compound  space group  functional  remark  net magnetic moment [μB per atom]
Li4CuCl5  P2/m  DFT (r2SCAN)  -  0.00
BaCr2As2  I4/mmm  r²SCAN+rVV10  -  0.00
potassium monoferrite  I-42d  r²SCAN+rVV10  -  0.00
Ba2CeTaO6  C2/m  r²SCAN+U  the magnetic order is undecided  0.10
cesium chromium fluoride (Cs2CrF4)  P4/mmm  hybrid DFT (HSE06)  -  0.00
nickel manganese silicide (Ni2MnSi)  I4/mmm  DFT (r2SCAN)  -  1.16
silver bismuth sulphide  P3121  r²SCAN+rVV10  -  0.00
gadolinium zinc bromide (GdZnBr5)  P4/n  r²SCAN+rVV10  -  0.00
CaCu3O4  P4/mmm  DFT (r2SCAN)  -  0.00
thulium iridium boride (TmIr2B)  P6222  DFT (PBE)  4f moments left out  0.00
BaWON2  Pc  DFT (r2SCAN)  -  0.00
radium palladium arsenide (RaPd2As2)  I4/mmm  DFT (r2SCAN)  -  0.00
magnesium cadmium antimonide (Mg5CdSb4)  P3m1  hybrid DFT (HSE06)  -  0.00
NaLu2PS2  R-3m  r²SCAN+rVV10  -  0.00
ZnSeO4·H2O  C2/c  r²SCAN+rVV10  -  0.00
LiRh8  I4/mmm  DFT (r2SCAN)  -  0.00